third transition state in the aqueous cleavage of the Ga-O bond of Ga(OH)2(H2O)-OSn(OH)3 (a cluster model of an oxide of In, Ga, Zn or Sn, such as IGZO or ITO) by HF2⁻, 3 further explicit waters, etchant at 1 mol/L, a path on which the metal first binds the new group; at this point: Ga-O breaks; ωB97M-V/SMD//B3LYP-D4; Ga-O Wiberg bond order (bond to the leaving group) 0.13; IAO atomic charge at the Ga centre 1.40 e; q_IAO(leaving O) -0.89 e